Computed values

CH3C(CH2)(CH3)NH2 adsorbed on N/Ti-terminated TiN(100) by rev-vdW-DF2 -> smallest bond length between C of the adsorbate and Ti of the surface 2.23 angstrom, smallest bond length between N of the adsorbate and Ti of the surface 2.27 angstrom, longest C-C bond length in the adsorbate 1.54 angstrom, d_C–N of the adsorbed species 1.52 angstrom
Ru(EtCp)2 adsorbed on bare anatase TiO2(101), coverage 0.52 per nm², intact by r²SCAN+rVV10 -> shortest C_ads–Ti_surf bond distance 2.82 angstrom, largest change in d(Ru–C) from the free to the adsorbed molecule -0.019 angstrom, largest Δr(C–C) upon adsorption 0.013 angstrom
InMe3 adsorbed on bare C54-TiSi2(001), 0.64 intact molecules per nm² by rev-vdW-DF2 (remark: the thin slab distorts; the surface is metastable, as it has a lower form; at best metastable, as a reacted form is lower in r2SCAN+rVV10) -> shortest C_ads–Ti_surf bond distance 2.30 angstrom
TMA/TiC(100) (clean surface), 0.82 intact molecules per nm² by r²SCAN+rVV10 -> shortest C_ads–Ti_surf bond distance 2.60 angstrom, shortest Al_ads–C_surf bond distance 2.07 angstrom, largest change in d(Al–C) from the free to the adsorbed molecule 0.064 angstrom
cyclopentadiene (C5H6) on the mixed Si/Ti termination of Ti₅Si₃(0001) by rev-vdW-DF2 (remark: the program warned about an electronic state) -> smallest bond length between C of the adsorbate and Ti of the surface 2.12 angstrom, smallest bond length between C of the adsorbate and Si of the surface 2.27 angstrom, smallest bond length between H of the adsorbate and Ti of the surface 2.02 angstrom, longest C-C bond length in the adsorbate 1.53 angstrom
Ti(CH3)2Cp2 adsorbed on Si-terminated TiSi(210) (axes b < c < a) by rev-vdW-DF2 -> smallest bond length between C of the adsorbate and Ti of the surface 2.64 angstrom, maximum Ti-C bond length within the adsorbate 2.42 angstrom, longest C-C bond length in the adsorbate 1.43 angstrom
CH₃CH₂CH₂C adsorbed on Al-terminated γ-TiAl(110) by rev-vdW-DF2 -> smallest bond length between C of the adsorbate and Ti of the surface 2.08 angstrom, smallest bond length between C of the adsorbate and Al of the surface 2.11 angstrom, longest C-C bond length in the adsorbate 1.54 angstrom
aniline/Ti(0001) (clean surface), 0.84 intact molecules per nm² by r²SCAN+rVV10 (remark: the slab's magnetism is unchecked; the slab's magnetism is probably much exaggerated) -> shortest C_ads–Ti_surf bond distance 2.22 angstrom, shortest N_ads–Ti_surf bond distance 2.27 angstrom, largest Δr(C–C) upon adsorption 0.141 angstrom, largest change in d(C–N) from the free to the adsorbed molecule 0.070 angstrom, largest change in d(C–H) from the free to the adsorbed molecule 0.021 angstrom